Simulation summary

formula	functional	remark	electronic energy change of the reaction, ΔE [eV]	reaction free energy at 200 °C with each gas at 1 bar [eV]	reaction free energy at 300 °C with each gas at 1 bar [eV]	reaction free energy at 400 °C with each gas at 1 bar [eV]
the reaction HfCpCl3(g) + SiH3CH3(g) → HfSi(s) + 8/7 CpH(g) + 2/7 CH4(g) + 3 HCl(g)	RPBE//rev-vdW-DF2	this method missed its lab check, putting depositions too far uphill	4.28	2.80	2.51	2.23
WCl5(g) + 5/2 CH3OH(g) → W(s) + 5/2 HCHO(g) + 5 HCl(g)	rev-vdW-DF2	this method missed its lab check, putting depositions too far uphill	3.61	0.47	-0.05	-0.57
the reaction TiF4(g) + 16/3 SiH4(g) → TiSi2(s) + 1/3 SiHF3(g) + 3 SiH3F(g) + 6 H2(g)	r²SCAN+rVV10//rev-vdW-DF2	this method missed its lab check, putting depositions too far uphill	-0.94	-2.52	-2.82	-3.15